Calculations on C5H9NO6S in P-1 with r2SCAN+rVV10 yield a VB1–VB2 splitting of 0.03 eV. Calculations on Na3Sm2SbTe6 in C2/m with r2SCAN+rVV10 yield a VB1–VB2 splitting of 0.08 eV.